N2H4* → 2 NH2* on Cp-precovered Mo(110) (1.7 Cp/nm²) (supercell area of 1.75 nm²) was studied in RPBE//rev-vdW-DF2 (remark: the clean surface's cell may differ in width), where its transition-state destabilisation relative to the clean surface, both energies referenced to the gas (positive = less stable) equals 0.37 eV.